When the reaction HfI4 → HfI3* + I* at a full inhibitor layer of butylphosphonic acid (bound by BuPO3H2 → PC4H10O3* + ½ H2; 5.4 per nm²), less one molecule per cell, on Cu(111) (clean surface) (cell footprint 1.48 nm²) is calculated with rev-vdW-DF2//r2SCAN+rVV10 (remark: not checked against measurements; a lower path may exist; from a constrained structure, not a true saddle; the inhibitors move aside, over an unknown barrier; the reference layer relaxed to a lower form; the top may be a constrained point on the way into the layer), the energy of the transition state with respect to the separated reactants is 2.17 eV and the ΔE_TS = E_TS(with inhibitor) − E_TS(without inhibitor), best site on each surface is 4.14 eV.
When the reaction WCl4* + H2 → WHCl3* + HCl on amorphous HfO2 with 6.7 OH per nm², carrying the product of WCl5 → WCl4* + Cl* (1.19 nm² cell, gas at 10 Pa) is calculated with transition-state theory on rev-vdW-DF2//r2SCAN+rVV10 (remark: not checked against measurements; one patch of a glass that a learned potential made), the log10 of the site-normalised net rate (s⁻¹) at 150 °C, parallel reactions not considered is -11.7, the log10 of the site-normalised net rate (s⁻¹) at 250 °C, parallel reactions not considered is -9.0, the log10 of the site-normalised net rate (s⁻¹) at 350 °C, parallel reactions not considered is -7.1 and the log10 of the site-normalised net rate (s⁻¹) at 450 °C, parallel reactions not considered is -5.8.
We ran r2SCAN+rVV10 on the reaction Ru(acac)2(CO)2 → Ru(acac)2(CO)* + CO (Ru(acac)2(CO)2 = bis(acetylacetonato)dicarbonylruthenium) on amorphous Si3N4 with 4.3 NH2 and 4.3 NH per nm² (2.33 nm² cell) (remark: its edge-sharing tetrahedra may be unusually reactive; one patch of a glass that a learned potential made; the slab has a lower form) and found that its Ru-N distance of the bond formed in the reaction, in the product geometry is 2.30 angstrom.
When the reaction C5H13O3Si* + H2 → C5H14O3Si + H* at a full inhibitor layer of trimethoxy(propyl)silane (bound by Si(nPr)(OMe)3 + H* → SiC5H13O2* + CH4O; 1.8 per nm²) on TiN(111) with θ(O) = 1 at the next N sites and θ(H) = 1/3 on top of the O (10 Pa gas pressure, 1.62 nm² cell) is calculated with transition-state theory on r2SCAN+rVV10 (remark: this method missed its lab check on layers' densities and losses), the Arrhenius activation energy E_a with the adsorbed state as initial state, T = 250 °C is 2.52 eV, the log10 A (s⁻¹), reaction from the adsorbed state, 250 °C is 10.6, the log10[k(250 °C)/s⁻¹] for the adsorbed precursor state reacting is -13.7, the log10(k_−1/s⁻¹) for the reverse step at 250 °C is 1.9, the k_B T² d ln k_des/dT for the gaseous product at 250 °C is 1.15 eV and the log10(A_des / s⁻¹) for the gaseous product at 250 °C is 19.6.
When the reaction Ru(acac)(CO)2* + H2 → RuH(CO)2* + Hacac on AlN(0001), with NH2 on three in four of the top Al atoms and NH3 on the rest, carrying the product of N-H* + Ru(acac)2(CO)2 → N-Ru(acac)(CO)2* + Hacac (cell footprint 1.00 nm²) is calculated with r2SCAN+rVV10 (remark: not checked against measurements; the polar slab has an unscreened field; the precursor's own reaction is doubtful), the final-state energy with products adsorbed, relative to reactants at infinite separation is -0.52 eV, the reaction energy from the separated reactants to the separated products is 0.34 eV and the byproduct desorption energy, E_des is 0.85 eV.
When the reaction O-H* + Ru(EtCp)2 → O-Ru(EtCp)* + EtCpH (Ru(EtCp)2 = bis(ethylcyclopentadienyl)ruthenium) at a full inhibitor layer of 1,3-diisopropylimidazol-2-ylidene (bound by IiPr + H* → C9H17N2*; 0.7 per nm²) on amorphous SiO2 with 4.1 OH/nm² (10 Pa gas pressure, 1.45 nm² cell) is calculated with transition-state theory on HSE06-D3(BJ)//r2SCAN+rVV10 (remark: not checked against measurements; one patch of a glass that a learned potential made; the product can fall back, so it assumes a further step that takes 1 s; the slab has a lower form; with estimated vibrations), the log10 of the site-normalised net rate (s⁻¹) at 250 °C, parallel reactions not considered is -15.3 and the log10 of the site-normalised net rate (s⁻¹) at 350 °C, parallel reactions not considered is -12.2.
We ran r2SCAN+rVV10 on the reaction [C3H2N2]H* + HfCl4 → [C3H2N2]HfCl3* + HCl at a full inhibitor layer of imidazole (bound by imidazole → C3H3N2* + ½ H2; 6.1 per nm²) on bare W(110) (1.48 nm² cell) and found that its Bader partial charge on the reacting N atom in the transition-state structure is -1.24 e, its Bader partial charge on the reacting H atom in the transition-state structure is 0.36 e, its Bader partial charge on the reacting Hf atom in the transition-state structure is 2.35 e and its Bader partial charge on the reacting Cl atom in the transition-state structure is -0.38 e.
When the reaction C2H5* → C2H4 + H* at a full inhibitor layer of iodoethane (bound by EtI → C2H5* + I*; 2.6 per nm²) on Mo(110) (clean surface) (cell footprint 1.54 nm²) is calculated with transition-state theory on r2SCAN+rVV10 (remark: this method missed its lab check on layers' densities and losses), the activation energy of the forward reaction from the local Arrhenius slope at 250 °C is 0.22 eV, the common logarithm of the preexponential factor (in s⁻¹) of the forward rate constant at 250 °C is 13.2, the log10 of the first-order rate constant of the forward reaction in s⁻¹ at 250 °C is 11.1, the log10(k_−1/s⁻¹) for the reverse step at 250 °C is 10.4, the k_B T² d ln k_des/dT for the gaseous product at 250 °C is 1.19 eV and the log10(A_des / s⁻¹) for the gaseous product at 250 °C is 17.3.